Formula, Space group, System, Theory, Result
Al2O3, -, "(0001) film, about 13 Å thick", HSE06@PBE, calculated energy gap 6.58 eV
(10-10) SrMg2 Laves phase surface, -, t_film = 11.1 Å, DFT (PBEsol), vacuum work function 2.81 eV
scandium gallium aluminum selenide (ScGaAl2Se6), R3, -, HSE06 hybrid DFT, calculated max. energy gap near EF 1.630 eV; calculated occupied-unoccupied gap 1.630 eV
(001) alpha-cristobalite-like carbon dioxide surface, -, t_film = 12.7 Å, r2SCAN+D3(BJ), E_vac − E_VBM 9.43 eV